Calculated properties

According to r2SCAN, orthorhombic K₂CdO₂ [Pbcn, #60] has a mean Bader charge (K) of 0.80 e, a mean Bader charge (Cd) of 1.04 e and a mean Bader charge (O) of -1.32 e.
According to r2SCAN+rVV10, trigonal La₂H₂I₃Cl [P3m1, #156] has a formation energy of -1.68 eV/atom.
At the r2SCAN level, rhombohedral Fr₂Hf(BO₃)₂ [R-3m, #166] shows an electron effective mass of 0.48 m_e.
At the r2SCAN level, rhombohedral Li₂Zn(CO₃)₂ [R-3, #148] shows a quadrupole coupling size (Zn) of 4.31 MHz, a highest NQR line (Zn) of 1.29 MHz, a field gradient Vzz (C) of 3.08 ×10²¹ V/m², a field gradient's asymmetry (C) of 0.00, a field gradient Vzz (O) of 12.4 ×10²¹ V/m² and a field gradient's asymmetry (O) of 0.98.
According to r2SCAN+U, NiU2O6 [P321] has an elastic constant (C11) of 206 GPa, an elastic constant (C12) of 108 GPa, an elastic constant (C13) of 128 GPa, an elastic constant (C33) of 220 GPa, an elastic constant (C44) of 88.0 GPa and an elastic constant (C14) of -3.0 GPa.
According to r2SCAN, monoclinic Li2SnO3 [C2/c] has an electrons per atom (filled shells, Sn 5s) of 0.7, a band centre from the valence band top (filled shells, Sn 5s) of -5.63 eV, an electrons per atom (filled shells, Sn 5p) of 0.9, a band centre from the valence band top (filled shells, Sn 5p) of -3.22 eV, an electrons per atom (filled shells, O 2p) of 5.2 and a band centre from the valence band top (filled shells, O 2p) of -1.60 eV.
At the r2SCAN level, Pd8Bi4Se [Pmm2] shows a volume of 19.4 Å³/atom.
According to r2SCAN+rVV10, orthorhombic TlPb₂PuCl₈ [Pmmm, #47] has a volume of 28.3 Å³/atom.
At the r2SCAN level, K3CaMg2H9 [P-3m1] shows an electron mass (in the ab plane) of 0.58 m_e and an electron mass (along c) of 0.61 m_e.
According to r2SCAN+rVV10, monoclinic La₆Ir₂Se₃S [C2/m, #12] has a volume of 27.6 Å³/atom.
At the r2SCAN+rVV10 level, tetragonal RbLiBeTe₂ [I-4m2, #119] shows a distance to the next valence band of 0.00 eV.
According to r2SCAN+rVV10, tetragonal Ba₂La₂Bi₂P [I4/mmm, #139] has a states at the Fermi level per eV per atom of its element (Ba 5d) of 0.88, a states at the Fermi level per eV per atom of its element (La 5d) of 1.01, a states at the Fermi level per eV per atom of its element (La 4f) of 0.13, a states at the Fermi level per eV per atom of its element (Bi 6s) of 0.007, a states at the Fermi level per eV per atom of its element (Bi 6p) of 0.058 and a states at the Fermi level per eV per atom of its element (P 3p) of 0.069.
According to HSE06, orthorhombic Cs₂OSeCl₄ [Cmcm, #63] has a computed band gap of 4.01 eV.
According to r2SCAN, tetragonal Sr₂Nb₂O₅N [P4/mmm, #123] has a volume of 13.2 Å³/atom.
According to r2SCAN, orthorhombic Ta₃Al [Cmcm, #63] has an interband ε2 (3 eV) of 18 and an interband ε2 (5 eV) of 12.
According to r2SCAN+rVV10, C16H12Br2N4O [Fdd2] has an energy above hull of 347 meV/atom, a cohesive energy of 5.03 eV/atom and a density of 1.96 g/cm³.
At the r2SCAN level, 2H-LiNbSe₂ [P6₃/mmc, #194] shows an electron density of states mass of 2.0 m_e, an effective density of conduction states at 300 K of 6.9e+19 per cm³, a distance to the next conduction band of 0.49 eV, a hole mass of 0.66 m_e, a hole density of states mass of 0.66 m_e and an effective density of valence states at 300 K of 1.3e+19 per cm³.
At the r2SCAN shifted to the HSE06 gap level, rhombohedral Pb₄Ti₃TeO₁₃ [R3m, #160] shows a refractive index at long wavelengths of 2.44, an electronic permittivity of 5.98, a refractive index at 589 nm of 2.58, a birefringence at long wavelengths of 0.102, a birefringence at 589 nm of 0.125 and an onset of direct absorption at 1 per μm of 3.35 eV.
According to r2SCAN, rhombohedral CdPdO₃ [R-3, #148] has a formation energy of -0.81 eV/atom.
At the HSE06 level, cubic Cu₃B₇O₁₃Br [F-43c, #219] shows a sizes of the largest moments within atomic spheres (Cu) of 0.80 μB.
At the r2SCAN with spin–orbit coupling level, orthorhombic platinum diselenide (PtSe₂) [Pbca, #61] shows a valence spin splitting of 0.00 meV, a valence spin splitting coefficient α of 0.00 eV Å, a conduction spin splitting of 0.00 meV and a conduction spin splitting coefficient α of 0.00 eV Å.
According to r2SCAN, orthorhombic Ca₂Pt₂Ga [Immm, #71] has a volume of 21.1 Å³/atom.
At the r2SCAN level, orthorhombic Sc₂Ni₃B₆ [Cmmm, #65] (remark: metallic, and in good metals electrons carry most of the heat) shows a bulk over shear modulus of 1.43, a longitudinal sound speed of 8.90 km/s, a transverse sound speed of 5.35 km/s, a mean sound speed of 5.92 km/s, a Debye temperature of 830 K and a minimum lattice thermal conductivity of 2.4 W/(m K).
At the r2SCAN level, tetragonal CsGaH₄ [P4₂/nmc, #137] shows a computed band gap of 5.06 eV.
According to r2SCAN, orthorhombic La₃Ga₃Si₂ [Cmcm, #63] has a formation energy of -0.76 eV/atom.
According to r2SCAN, rhombohedral Mg₈Ag₆Sn [R-3, #148] has an interband ε2 (0.5 eV) of 129, an interband ε2 (0.75 eV) of 55, an interband ε2 (1 eV) of 32, an interband ε2 (1.25 eV) of 27, an interband ε2 (1.5 eV) of 20 and an interband ε2 (2 eV) of 15.
At the r2SCAN level, orthorhombic Sr₃Ga₃Al₈ [Immm, #71] shows a wavelength (dip in reflectance) of 660 nm and a reflectance (dip in reflectance) of 60 %.
At the r2SCAN level, VPt5P [P4/mmm] shows a plasma frequency of 3.36 eV, a rms Fermi velocity of 4.00 ×10⁵ m/s, a resistivity times mean free path of 21.1 ×10⁻¹⁶ Ω m², a lowest plasma frequency of 3.08 eV, a highest plasma frequency of 3.50 eV and a resistivity times mean free path along best axis of 18.7 ×10⁻¹⁶ Ω m².
At the r2SCAN level, orthorhombic Mg₆InSn₂ [Immm, #71] shows a mean Bader charge (Mg) of 1.22 e, a mean Bader charge (In) of -2.44 e and a mean Bader charge (Sn) of -2.44 e.
At the r2SCAN level, tetragonal ZrMnGa₅ [P4/mmm, #123] (remark: metallic, and in good metals electrons carry most of the heat) shows a bulk over shear modulus of 1.84, a longitudinal sound speed of 4.85 km/s, a transverse sound speed of 2.72 km/s, a mean sound speed of 3.03 km/s, a Debye temperature of 353 K and a minimum lattice thermal conductivity of 0.88 W/(m K).
According to HSE06, monoclinic sulfuric acid monohydrate ((H₃O)HSO₄) [P2₁/c, #14] has a computed least direct gap of 7.88 eV and a computed band gap with spin-orbit coupling of 7.88 eV.
At the r2SCAN+rVV10 level, C6H2Br2N2O [P212121] shows an electrons per atom (filled shells, N 2p) of 3.1, a band centre from the valence band top (filled shells, N 2p) of -4.20 eV, an electrons per atom (filled shells, Br 4p) of 4.9 and a band centre from the valence band top (filled shells, Br 4p) of -2.28 eV.